HfZr₃O₈ (hafnium zirconium oxide) (space group I4̄2m) (at 6 GPa) was studied in GGA-PBE, where its effective mass of electrons equals 0.78 mₑ. Within GGA-PBEsol, calcite-type strontium carbonate is found to have an effective mass of electrons of 0.72 mₑ. HfGeO₄ (hafnium germanate) (space group Cmmm) was studied in BLYP, where its effective mass of electrons equals 0.32 mₑ. Within GGA-PBE, AlPb₂TaO₆ (aluminum lead tantalum oxide) (space group Amm2) (remark: doubtful) is found to have an effective mass of electrons of 0.49 mₑ. Within GGA-PBEsol, InAl₂P₃ (indium aluminum phosphide) (space group P3m1) (-3.6% biaxial strain in the (0001) plane, other dimensions held) is found to have an effective mass of electrons of 0.32 mₑ. Na₄SiCO₆ (space group C2) was studied in WC, where its effective mass of electrons equals 0.56 mₑ. CdSrLi₈B₄O₁₂ (space group P2/m) was studied in GGA-PBE, where its effective mass of electrons equals 0.73 mₑ. YSc₂InN₄ (yttrium scandium indium nitride) (space group Pmm2) (+2% biaxial strain in the (001) plane) was studied in WC, where its effective mass of electrons equals 0.26 mₑ. Hf₂SnZrSi₂O₁₂ (space group C2) (-3% uniaxial strain along [010]) was studied in LDA, where its effective mass of electrons equals 0.88 mₑ. Ga₄In₄SSe₇ (space group P3m1) (at 8 GPa) was studied in PBE+D3(BJ), where its effective mass of electrons equals 0.45 mₑ. Within r²SCAN, RuO4 (space group C2/c) is found to have an effective mass of electrons of 2.37 mₑ. Within GGA-PBEsol, MnCdSeTe (space group R3m) (+1% uniaxial strain along [0001]) (remark: not the ground state; doubtful) is found to have an effective mass of electrons of 0.72 mₑ. GaAlN₂ (gallium aluminum nitride) (space group Pm) (+1.2% biaxial strain in the (010) plane) was studied in GGA-PBEsol, where its effective mass of electrons equals 0.24 mₑ. Within GGA-PBEsol, InAl₃N₄ (indium aluminum nitride) (space group Cm) is found to have an effective mass of electrons of 0.24 mₑ. Within GGA-PBE, pyrite-type HAlO₂ (+0.8% uniaxial strain along [001]) is found to have an effective mass of electrons of 0.37 mₑ. Within LDA, MgSn₅O₆ (magnesium tin oxide) (space group P4mm) is found to have an effective mass of electrons of 0.39 mₑ. Within GGA-PBEsol, SnZrGe₄Si₂O₁₆ (space group Cm) is found to have an effective mass of electrons of 0.32 mₑ. Within BLYP, Sn3GeO8 (space group Pmmm) is found to have an effective mass of electrons of 0.16 mₑ. Within GGA-PBEsol, Ra2SrP2O8 (space group R-3m) is found to have an effective mass of electrons of 0.37 mₑ. Mg₂CdCaSe₄ (magnesium cadmium calcium selenide) (space group Cm) (on the lattice of Mg2CdCaS4) was studied in r²SCAN, where its effective mass of electrons equals 0.22 mₑ. Within PBE+D3(BJ), BiAlO₃ (bismuth aluminum oxide) (space group R3m) is found to have an effective mass of electrons of 0.31 mₑ. Within GGA-PBEsol, double perovskite AlLiNa₂H₆ (+2% uniaxial strain along [110], other dimensions held) (remark: doubtful) is found to have an effective mass of electrons of 0.53 mₑ. Within mBJ, CdZnS₂ (cadmium zinc sulfide) (space group P3m1) (+2.4% biaxial strain in the (10-10) plane) is found to have an effective mass of electrons of 0.30 mₑ. Within rev-vdW-DF2, GaSc₃O₆ (gallium scandium oxide) (space group R3) is found to have an effective mass of electrons of 1.83 mₑ. Within GGA-PBE, vacancy-ordered double perovskite Cs2PbCl6 (space group Fm-3m) (+2.25% uniaxial strain along [111]) is found to have an effective mass of electrons of 0.65 mₑ. Hf₃TiS₈ (hafnium titanium sulfide) (space group P2/m) (+1.5% biaxial strain in the (001) plane, other dimensions held) was studied in PBE+D3(BJ) (remark: doubtful), where its effective mass of electrons equals 0.66 mₑ. Within r²SCAN, ZrHfCaBaO₆ (space group I4̄) is found to have an effective mass of electrons of 0.91 mₑ. A 2D form of ZrNBr (zirconium nitride bromide) (+1% biaxial strain in its plane) was studied in GGA-PBEsol, where its effective mass of electrons equals 0.60 mₑ. Within optB88-vdW, Pb₂ZnF₆ (lead zinc fluoride) (space group I4/mmm) (at 5 GPa) is found to have an effective mass of electrons of 0.95 mₑ. AsSbSeTe₂ (space group R3m) was studied in optB88-vdW (remark: doubtful: the gap is so narrow that the bands may be inverted), where its effective mass of electrons equals 0.14 mₑ. Within GGA-PBEsol, orthorhombic silver sulphate (space group Fddd) (-1% biaxial strain in the (100) plane) is found to have an effective mass of electrons of 0.48 mₑ. Within GGA-PBE, Zn₅CdS₃Se₃ (space group P3m1) (+2.25% shear strain between [1-100] and [11-20]) is found to have an effective mass of electrons of 0.12 mₑ.